* substitutional Ga at the Ti site 1.1 Å below the Si/Ti-terminated Ti5Si3(0001) surface: BEEF-vdW on rescaled rev-vdW-DF2 geometries (remark: the same calculation in rev-vdW-DF2 missed its lab check on pure metals; reference state: run without spin, though it may be magnetic) energy change on moving the impurity to this site from an equivalent site 3.8 Å below the surface -0.05 eV
* cubic Si in Fd-3m, Fe interstitial at an extrinsic (111) SF, in the q = 0 charge state: HSE06 on r2SCAN geometries (VASP) (remark: not checked against measurements) segregation energy (on the site in or beside the fault that is lowest in r2SCAN, but not in this method, negative if bound) 0.110 eV
* cubic SZn in F-43m, Al substituting for Zn at an intrinsic stacking fault (ISF) on (111), in the q = +1 charge state: HSE06 on r2SCAN geometries (remark: not checked against measurements) dopant segregation energy at the site closest to the fault plane, taken from the side of the polar fault with the lower dopant energy, negative values meaning segregation is favored 0.005 eV, minimum segregation energy over sites near the planar fault, for the side of the polar fault on which the defect has the lower energy, negative if bound to the fault -0.012 eV
* Au in Fm-3m, Mn on Au's site at the coherent twin boundary on (111): r2SCAN meta-GGA (remark: not checked against measurements) E_seg at the site nearest the fault plane, negative for binding 0.014 eV, segregation energy at the lowest-energy site near the fault (negative = bound) -0.001 eV